Calculated properties

Calculations on the recoil ejection of SiBr from the surface of (111)-oriented Si slab terminated with one H per top atom and then given 2.6 Br-for-H substitutions per nm² (single trajectory, recoil energy 18.73 eV, whole SiBr group kicked along the outward surface normal, 3 Si–Si bonds to the surface, group's Si atom 2.25 Å below the topmost atom, 1.15 nm² cell, 0 K) with r²SCAN molecular dynamics yield a normal translational energy of SiBr at t = 73.88 fs of 9.03 eV, a normal translational energy of SiBr at t = 86.32 fs of 8.52 eV and a normal translational energy of SiBr at t = 99.38 fs of 8.26 eV.